Formula  Method  Remark  Thermochemical threshold energy at 0 K [eV]
electron-impact cracking of IF₅ gas to IF₄⁺ + F + 2e⁻  PBE0-D3(BJ)//ωB97X-D3(BJ)  not checked against measurements  13.39
the gas-phase ion-pair formation e⁻ + GaMe2(OtBu) → GaMe2⁺ + OtBu⁻ + e⁻  PBE0-D3(BJ)//ωB97X-D3(BJ)  not checked against measurements  8.18